We ran r²SCAN+rVV10 on Ba3Mg2As4 (C2/m) (T = 300 K) and found that its cutoff frequency for 50% of the phonon heat transport in 100 nm grains is 55 cm⁻¹ and its cutoff frequency for 90% of the phonon heat transport in 100 nm grains is 109 cm⁻¹.
We ran r²SCAN on Ti3P-type Ta3Ge (T = 300 K) and found that its cutoff frequency for 50% of the phonon heat transport in 100 nm grains is 63 cm⁻¹ and its cutoff frequency for 90% of the phonon heat transport in 100 nm grains is 115 cm⁻¹.
When Ba2SiO2S2 (P2_1/m) (T = 300 K) is calculated with r²SCAN, the cutoff frequency for 50% of the phonon heat transport in 100 nm grains is 48 cm⁻¹ and the cutoff frequency for 90% of the phonon heat transport in 100 nm grains is 175 cm⁻¹.
When GeAs2O7 (P-1) (at 300 K) is calculated with r²SCAN, the cutoff frequency for 50% of the phonon heat transport in 100 nm grains is 88 cm⁻¹ and the cutoff frequency for 90% of the phonon heat transport in 100 nm grains is 238 cm⁻¹.